Computed values

With PET-OMat-S (machine-learned potential), we obtain for YRu2Ga2C (space group P4/mmm) a second-order elastic constant C44 of 65.42 GPa, a Poisson's ratio νH in the Hill approximation of 0.256, a longitudinal wave velocity of the polycrystalline aggregate of 5.920 km s⁻¹, a polycrystalline transverse sound velocity of 3.388 km s⁻¹ and a Debye temperature (elastic) of 449.8 K.